DFT results

## the gas-phase dissociative ionization e⁻ + GeMe3(dmae) → GeMe3 + dmae⁺ (rearranged) + 2 e⁻, dmae: 2-dimethylaminoethoxo
PBE0-D3(BJ)//ωB97X-D3(BJ) results
remark: not checked against measurements
thermochemical threshold at 0 K: 8.78 eV

## Cl⁻ + TiCl<sub>3</sub>(OH<sub>2</sub>)⁺ ion-pair channel of gas-phase TiCl<sub>4</sub>(OH<sub>2</sub>) under electron impact
ωB97M-V//ωB97X-D3(BJ) results
remark: not checked against measurements
thermochemical threshold at 0 K: 7.23 eV

## gas-phase electron-impact dissociative ionization RuF3Cl + e⁻ → Cl⁺ + RuF3 + 2e⁻
CCSD(T)//ωB97X-D3(BJ) results
remark: not checked against measurements; some of this molecule's thresholds have a large triples correction; a ground state's spin is unsure
thermochemical threshold at 0 K: 15.31 eV

## gas-phase ion-pair formation e⁻ + MgCp(NCO) → Mg(NCO)⁺ + Cp⁻ + e⁻
PBE0-D3(BJ)//ωB97X-D3(BJ) results
remark: not checked against measurements
thermochemical threshold at 0 K: 9.64 eV

## H⁻ + InH(NiPr<sub>2</sub>)⁺ ion-pair channel of gas-phase InH<sub>2</sub>(NiPr<sub>2</sub>) under electron impact
ωB97M-V//ωB97X-D3(BJ) results
remark: not checked against measurements
thermochemical threshold at 0 K: 8.13 eV

## gas-phase dissociative electron attachment e⁻ + ZrCp2 → ZrCp + Cp⁻
ωB97M-V//ωB97X-D3(BJ) results
remark: not checked against measurements; a ground state's spin is unsure
thermochemical threshold at 0 K: 3.14 eV

## the gas-phase dissociative electron attachment e⁻ + InMe(hfac) → In(hfac) + CH3⁻, hfac: hexafluoroacetylacetonato
B2GP-PLYP-D3(BJ)//ωB97X-D3(BJ) results
remark: not checked against measurements
thermochemical threshold at 0 K: 0.60 eV

## gas-phase dissociative ionization e⁻ + Y(EtCp)2 → Y(EtCp)⁺ (rearranged) + EtCp + 2 e⁻
PBE0-D3(BJ)//ωB97X-D3(BJ) results
remark: not checked against measurements
thermochemical threshold at 0 K: 9.21 eV

## gas-phase dissociative ionization e⁻ + HfMe(OMe) → HfMe + OCH3⁺ (rearranged) + 2 e⁻
PBE0-D3(BJ)//ωB97X-D3(BJ) results
remark: not checked against measurements
thermochemical threshold at 0 K: 12.34 eV

## the gas-phase ion-pair formation e⁻ + B(NH2)3 → B(NH2)2⁺ + NH2⁻ + e⁻
r²SCAN-D4//ωB97X-D3(BJ) results
remark: not checked against measurements
thermochemical threshold at 0 K: 10.43 eV

## the gas-phase ion-pair formation e⁻ + HfCl2(OH)2 → HfCl(OH)2⁺ + Cl⁻ + e⁻
B2GP-PLYP-D3(BJ)//ωB97X-D3(BJ) results
remark: not checked against measurements
thermochemical threshold at 0 K: 8.71 eV

## the gas-phase dissociative ionization e⁻ + AlMe2(PH3) → AlMe(PH3) + CH3⁺ + 2 e⁻
r²SCAN-D4//ωB97X-D3(BJ) results
remark: not checked against measurements
thermochemical threshold at 0 K: 12.52 eV

## reaction SnCl<sub>2</sub>Br(g) + e⁻ → SnClBr⁺(g) + Cl(g) + 2e⁻
ωB97M-V//ωB97X-D3(BJ) results
remark: not checked against measurements
thermochemical threshold at 0 K: 11.60 eV

## gas-phase ion-pair formation e⁻ + CF3CH=CF2 → CF3CHCF⁺ (rearranged) + F⁻ + e⁻, parent molecule: 1,1,3,3,3-pentafluoropropene
PBE0-D3(BJ)//ωB97X-D3(BJ) results
remark: not checked against measurements
thermochemical threshold at 0 K: 9.04 eV

## gas-phase dissociative electron attachment e⁻ + BH(OEt) → B(OEt)⁻ (as loosely held pieces) + H
r²SCAN-D4//ωB97X-D3(BJ) results
remark: not checked against measurements
thermochemical threshold at 0 K: 1.58 eV

## gas-phase dissociative ionization e⁻ + SiF3(OMe) → SiF3 + OCH3⁺ (rearranged) + 2 e⁻
r²SCAN-D4//ωB97X-D3(BJ) results
remark: not checked against measurements
thermochemical threshold at 0 K: 12.48 eV